First-principles data

r²SCAN gives LiMgPtGe in F-43m an ε_2^inter(3 eV) of 10 and an ε_2^inter(5 eV) of 8.3.
r²SCAN predicts that LaPd3Rh4O12 in Im-3 has an ε_2^inter(0.5 eV) of 27, an ε_2^inter(0.75 eV) of 15, an ε_2^inter(1 eV) of 4.0, an ε_2^inter(1.25 eV) of 2.3, an ε_2^inter(1.5 eV) of 5.2 and an ε_2^inter(2 eV) of 7.8.